{"formula": "amorphous HfF4", "case": "reaction Hf* + NH3(g) → Hf(NH3)* at a top Hf atom (originally bonded to 6 F), 1.39 nm² cell", "xc": "rev-vdW-DF2//r2SCAN+rVV10", "remark": "not checked against measurements; one site of one small amorphous model", "reaction energy of the ligand's uptake [eV]": -1.54}
{"formula": "gas-phase dissociative electron attachment e⁻ + MoO2(OMe) → MoO(OMe) + O⁻", "xc": "PBE0-D3(BJ)//ωB97X-D3(BJ)", "remark": "not checked against measurements", "thermochemical threshold Eth(0 K) [eV]": 4.75}
{"formula": "vacant O site in amorphous Ga2O3", "case": "180-atom cell, configuration 3", "xc": "HSE06 (relaxed in HSE06)", "remark": "a learned potential made the glass; not checked against measurements; the RPA puts such levels lower in energy", "EC − ε(+2/0) with each charge state at its lowest-energy site [eV]": 0.32}
{"formula": "a-InZnO (In:Zn = 1:3)", "case": "Zn atom (bonded to 5 O; 2.70 Å from the defect) at interstitial H (charge -1; as a hydroxyl; nearest metals Zn at 2.4 Å, Zn at 2.5 Å, Zn at 2.6 Å, Zn at 2.6 Å and Zn at 2.7 Å)", "xc": "r2SCAN meta-GGA", "remark": "such values missed their lab check; a learned potential made the glass; it may ionize in a larger cell; metals trap two of the electrons, and in HSE06 such forms are almost never as stable as charge +1", "⁶⁷Zn quadrupolar coupling constant C_Q [MHz]": 13.9, "η (EFG)": 0.81}
{"formula": "Hf0.5Zr0.5O2 with the monoclinic P21/c structure, Er acceptors on 18.8% of the cation sublattice, O-site vacancies (4.69%) providing charge compensation", "case": "zero stress, one Hf13Zr13Er6O61 special quasirandom structure (SQS)", "xc": "r2SCAN+rVV10", "Z*(Er), mean [e]": 3.86, "Z*(Hf), mean [e]": 5.12, "Z*(Zr), mean [e]": 5.11, "Z*(O), mean [e]": -2.56}
{"formula": "Ru(0001) slab with an ordered (2×2) overlayer of O adatoms in threefold hcp positions (¼ monolayer)", "case": "Si atom (bonded to 2 C and 2 Cl) of intact adsorbed SiMe2Cl2, adsorbate coverage of 0.99 per nm²", "xc": "RPBE ΔSCF on r2SCAN+rVV10 geometries", "remark": "its lab check passed, but had no case like this; at best metastable, as a reacted form is lower", "Si 2p3/2 XPS peak position on a Fermi-referenced binding-energy scale calibrated with one measured line [eV]": 101.87}
{"formula": "LaI2⁺ + I + 2e⁻ channel in electron ionization of gaseous LaI3", "xc": "ωB97M-V//ωB97X-D3(BJ)", "remark": "not checked against measurements; includes a large, rough spin-orbit shift", "thermochemical threshold Eth(0 K) [eV]": 9.79}
{"formula": "O-O dimer formed by self-trapped holes (peroxide, defect charge +2) in an amorphous oxide with cation ratio In:Ga:Zn = 5:1:6", "case": "at most a few Å from an O site at E_VBM, starting coordination 3 × Zn (r = 1.96, 1.98, 2.00 Å) + 1 × In (r = 2.15 Å)", "xc": "HSE06 (relaxed in HSE06)", "remark": "a learned potential made the glass; not checked against measurements, and a related check on crystals missed; one site in one model; includes a lasting rearrangement of the glass; a lower form of another sort isn't counted", "effective two-electron correlation energy (U_eff) [eV]": -1.02}